{"compound": "dissociation of adsorbed MoOI4 into adsorbed MoOI3 and I on Mo(321)", "method": "rev-vdW-DF2", "remark": "this method missed its lab check", "Ea from the adsorbed reactant [eV]": 0.46, "transition-state energy relative to the gas-phase reactant [eV]": -8.02}
{"compound": "the reaction cyclo[C(CHCH)CCHCHCHCH]* → cyclo[C(CCH)CCHCHCHCH]* + H* on Ru(10-15)", "method": "optB88-vdW//rev-vdW-DF2", "remark": "the same calculation in rev-vdW-DF2 missed its lab check", "Ea from the adsorbed reactant [eV]": 0.27}